ωB97X-D3(BJ) predicts that the reactant complex (RC) for the ligand-exchange reaction RhH$_{2}$Cl + BH$_{3}$ → RhH$_{3}$ + BH$_{2}$Cl in the gas phase (S = 0) has a B-Cl internuclear distance for the bond formed in going from reactants to products of 4.09 Å and a boron-chlorine bond order from Mayer analysis for the bond that the reaction forms of 0.05.